1. Al2Ga2P3As [Cm]: PBE alloy formation enthalpy from the Cm parent compounds Ga4P3As and Al4P3As 6.193 meV per atom